Simulation summary

Compound, Space group, Case, Functional, Remark, Result
MnV₃Cr₃Ru, Pmmm, -, SevenNet-l3i5 (machine-learned potential), -, Debye temperature (elastic) 406.4 K
RhGa₄, P4̄2₁c, -, HSE06, doubtful: it includes the strain energy of another functional's geometry, E_f -0.39 eV atom⁻¹
In2Al3P2As3, Imm2, -, SevenNet-0 (machine-learned potential), -, G_VRH 26.25 GPa; VRH-averaged elastic modulus E 69.20 GPa; Hill-averaged Poisson ratio 0.318; empirically estimated Vickers hardness 3.964 GPa; polycrystalline P-wave velocity 4.926 km s⁻¹; isotropic aggregate V_S 2.545 km s⁻¹
(112̄0)-oriented HgZn₂S₂Se surface, P3m1, 4.0 Å slab, PBEsol, -, IP 5.84 eV
(0001)-oriented hexagonal TbH₃O₃ surface, -, 8.8 Å slab, r²SCAN, -, surface energy γ 0.55 J m⁻²
(112̄0)-oriented wurtzite InBi surface, -, 4.7 Å slab, WC, doubtful: it includes the strain energy of another functional's geometry, surface energy γ 0.29 J m⁻²
Pt4SeS3O16, Imm2, -, r²SCAN, -, directionally averaged hole effective mass (harmonic mean) 2.889 m0
Ga₆AlSb₇, Cm, "Pb on the Ga site (Pb(Ga)) (site 2 of 6), 1 in every 18 substituted", MACE-MPA-0 (machine-learned potential), -, substitution energy 0.81 eV
ScTe, P6₃/mmc, "Se on the Te site (Se(Te)) (site 2 of 2), 1 in every 16 substituted", HSE06, -, density of states N(E) averaged over approximately E_F ± 0.4 eV 0.472 states/eV per atom
SnGe₄C, I4̄m2, -, LDA, -, density of states N(E) averaged over approximately E_F ± 0.2 eV 0.209 states/eV per atom
NiAs-type SnCu, P63/mmc, "Al substituting for Sn, 1 in 16", AM05, -, density of states N(E) averaged over approximately E_F ± 0.4 eV 0.298 states/eV per atom
half-Heusler TiPtGe, -, "Lu on the Pt site (Lu(Pt)), Lu doping level: 12.5%", PBEsol, -, total magnetization of the cell 3 μB
CrGa4, Im-3m, "neutral Ga vacancy, 25-atom cell", HSE12s, -, density of states N(E) averaged over approximately E_F ± 0.4 eV 0.182 states/eV per atom
(112̄0)-oriented BaInGe surface, P3m1, 11.4 Å slab, HSE06, doubtful: it includes the strain energy of another functional's geometry, surface energy γ 0.59 J m⁻²
SnPt3S4Se4, Cm, "sheet, 1 layer", rVV10, doubtful, IP 5.91 eV
La₂Cu₄As₃, I4̄m2, -, HSE06, -, calculated band gap 0.00 eV
ZrCoSi, Pnma, -, r2SCAN+rVV10, -, E_f -0.84 eV atom⁻¹
Ga4PAs3, P3m1, "neutral P-on-Ga antisite (site 6 of 8), 48-atom cell", r²SCAN, -, calculated energy separation between the highest filled and lowest empty states 0.056 eV
Al8PAs6Sb, Pmm2, "Sn substituting for P, 1 in 4", HSE06, -, calculated largest gap near E_F 0.898 eV; calculated energy separation between the highest filled and lowest empty states 0.000 eV
(110)-oriented HfPdCuIn surface, F4̄3m, 13.6 Å slab, PBEsol, -, work function Φ 4.30 eV
GaAl₂P₃, P31m, -, r²SCAN, -, atomic volume 20.5 Å^3/atom
(100)-oriented Nb₂MnSi₂ surface, P4/mbm, 6.3 Å slab, HSE06, not the ground state, calculated band gap 0.00 eV
FeNiSnO₄, Imma, "Bi on the Fe site (Bi(Fe)), 1 in every 4 substituted", r2SCAN+rVV10, -, substitution energy 2.44 eV
Cu₂CdO₄, Fd3̄m, -, PBEsol, -, atomic volume 11.3 Å^3/atom
(112̄0)-oriented Ti₂GeN surface, R3̄m, 6.0 Å slab, r²SCAN, -, calculated band gap 0.00 eV
(110)-oriented Co₃PdNi₂ surface, P4/mmm, 7.1 Å slab, LDA, -, magnetic moment per atom 1.19 μB/atom
LiO₂Cl, P4₂/ncm, "two-dimensional (2D) nanosheet, 1L", HSE06+D3, -, electron affinity (EA) 0.73 eV
N₂S₃Cl₂, P2₁, "two-dimensional (2D) nanosheet, 2-layer", r2SCAN+D4, -, calculated lowest direct bandgap 1.718 eV
MoFe2Pt3, P4/mmm, "(101) surface, 10.5 Å film", PBEsol, -, magnetic moment per atom 1.11 μB/atom
Ta₄WTe₁₀, Cm, "neutral Ta-site vacancy (V(Ta)) (site 4 of 4), 45-atom simulation cell", r2SCAN+rVV10, -, average outward breathing displacement of the defect's nearest neighbours -0.051 angstrom; maximum host-atom displacement 0.103 angstrom
Sc₂Cu₃AgAl₆, P6̄m2, -, PET-OMAD-S (machine-learned potential), -, bulk modulus B 101 GPa
Nb₂MoVS₈, Pmm2, "neutral S-site vacancy (v(S)) (next to 1 Mo and 2 Nb), 24-atom simulation cell", HSE06+D3(BJ), -, density of states N(E) averaged over approximately E_F ± 0.4 eV 0.176 states/eV per atom; spin polarisation in the vicinity of the Fermi level -18.74 %; total magnetization of the cell 5.285 μB; highest spin moment of any atom 1.422 μB